Calculations on a N vacancy (V(N)) in C₄H₇ClN₂Na₂O₄S (Imma) with hybrid DFT (HSE06) yield a transition level above valence band (+1/0) of 1.31 eV, a transition level below conduction band (+1/0) of 2.54 eV, a transition level above valence band (0/-1) of 2.83 eV and a transition level below conduction band (0/-1) of 1.02 eV.
Calculations on Al on Zn's site next to In on Zn's site in zinc-blende ZnSe (F-43m) with hybrid DFT (HSE06) yield a transition level above valence band (+2/0) of 2.19 eV and a transition level below conduction band (+2/0) of 0.23 eV.
With hybrid DFT (HSE06), we obtain for La at the Ba position (La(Ba)) in Ba₂Y(CO₃)₂F₃ (Pbcn) a transition level above valence band (+1/-1) of 5.68 eV, a transition level below conduction band (+1/-1) of 1.69 eV, a transition level above valence band (-1/-3) of 6.38 eV and a transition level below conduction band (-1/-3) of 0.98 eV.
With r2SCAN+rVV10 with HSE06 band edges, we obtain for Cu vacancy in AgCuZnSnTe4 (I-4) a transition level above valence band (0/-1) of 0.06 eV and a transition level below conduction band (0/-1) of 0.38 eV.
With r2SCAN with HSE06 band edges, we obtain for Li at the Zn position (Li(Zn)) in Mg₂CdZnO₄ (I4̄2m) (remark: further charges may be stable) a transition level above valence band (0/-1) of 1.12 eV and a transition level below conduction band (0/-1) of 1.86 eV.
With hybrid DFT (HSE06), we obtain for an O vacancy (V(O)) in Nd₂Ti₂O₅S₂ (I4/mmm) (Wyckoff position 8g (0, 0.5, 0.1)) (remark: further charges may be stable; 4f levels left out) a transition level above valence band (+2/+1) of 1.56 eV, a transition level below conduction band (+2/+1) of 0.47 eV, a transition level above valence band (+1/0) of 1.98 eV and a transition level below conduction band (+1/0) of 0.05 eV.
Calculations on F at the S position (F(S)) in titanium(IV) sulfide (TiS₂) (R3̄m) with DD-RSH-CAM yield a transition level above valence band (+1/0) of 0.74 eV and a transition level below conduction band (+1/0) of 0.00 eV.
With r2SCAN with HSE06 band edges, we obtain for Na at the Sr position (Na(Sr)) in SrNiF₆ (R3̄m) (remark: further charges may be stable) a transition level above valence band (0/-1) of 1.24 eV and a transition level below conduction band (0/-1) of 2.69 eV.